DFT results

With r²SCAN+rVV10, we obtain for Tl₃BaInTe₃ (Fmm2) a net magnetization of 0.00 μ_B/atom.
With r²SCAN+rVV10, we obtain for MgPO₃F (R3̄) a heat of formation of -2.86 eV/atom.
With r²SCAN, we obtain for K3RuO4 (I-42m) a current spin polarization along the optimal direction of 0.0 %, a maximum altermagnetic spin splitting of 0.00 eV and an average altermagnetic spin splitting of 0.000 eV.
With r²SCAN, we obtain for TiIrP (Pnma) a density ρ of 10.84 g/cm³, a formation energy ΔE_cp relative to the most competing phases of -91 meV per atom, a cohesive energy (E_coh) of 6.20 eV/atom and a DOS(E_F) of 0.20 per eV per atom.
Calculations on Gd₂Sb (I4/mmm) with r²SCAN yield a calculated band gap of 0.00 eV.
Calculations on SrHf(BO₃)₂ (R3̄) (element: Sr) with PBEsol, harmonic yield a minimum PBEsol ω_opt at Γ (< 0 if imaginary) of 108 cm⁻¹, a highest Γ-point phonon frequency without LO-TO splitting (PBEsol) of 1238 cm⁻¹, a minimum phonon wavenumber over wave vectors that double the unit cell (DFT-PBEsol, negative when imaginary) of 32 cm⁻¹, a largest imaginary phonon frequency from PBEsol (shown as negative, 0 if none) of 0 cm⁻¹, an ω_max (PBEsol phonons) of 1378 cm⁻¹ and a PBEsol mean phonon frequency ⟨ω⟩ of 493 cm⁻¹.
Calculations on HfP₂S₂ (P3̄m1) with HSE yield a calculated direct band gap of 1.55 eV.
Calculations on Na3YI6 (R-3) with GGA-PBE yield a calculated direct band gap of 3.47 eV.
With r²SCAN, we obtain for Th2PaTc2 (R-3) a volume per atom of 23.8 Å³ per atom.
Calculations on TmAu₂ (Imma) with GGA-PBE yield a density ρ of 14.38 g/cm³, a formation energy ΔE_cp relative to the most competing phases of 127 meV per atom and a DOS(E_F) of 0.45 per eV per atom.
With r²SCAN, we obtain for NaNiF₂ (P4/mmm) a maximum atomic magnetic moment μ_max of 1.08 μB, a μ_0M of 0.00 T and an energy of the lowest non-ferromagnetic order relative to the ferromagnetic state of -63 meV per magnetic atom.
Experiment gives MnMoO4 (C2/m) a formation enthalpy of -1192 kJ/mol (298 K). With r²SCAN+U, we obtain for MnMoO4 (P63mc) a heat of formation of -1.98 eV/atom.
With GGA-PBE, we obtain for CaRu₄B₄ (P4₂/n) a net magnetization of 0.00 μ_B/atom.
With r²SCAN, we obtain for CeOs₂Si₂ (I4/mmm) a density ρ of 11.11 g/cm³, a formation energy ΔE_cp relative to the most competing phases of -110 meV per atom, a cohesive energy (E_coh) of 6.69 eV/atom and a DOS(E_F) of 0.83 per eV per atom.
Calculations on DyPt₂Si (Pnma) with r²SCAN yield a volume per atom of 17.4 Å³ per atom.
Calculations on RbTlTe (Pnma) with r²SCAN+rVV10 yield a net magnetization of 0.00 μ_B/atom.